First-principles data

According to HSE06 hybrid DFT, Pr4NS3Cl3 (10-10) (P63mc) (outermost layer S, subsurface 2 Cl, from the bulk band edges) (remark: 4f levels left out) has an ionization potential of 6.51 eV.